monoclinic In2SeS4 in C2/m / r2SCAN+D3(BJ) (remark: doubtful: the cell and its end members may not have kept one structure) / ΔH_mix relative to In2Se5 (C2/m) and In2S5 (C2/m) -63.14 meV/atom
monoclinic In2Se3S2 in Cm / SevenNet-l3i5+D3(BJ) (machine-learned potential) (remark: doubtful: the cell and its end members may not have kept one structure) / ΔH_mix relative to In2Se5 (C2/m) and In2S5 (C2/m) 26.31 meV/atom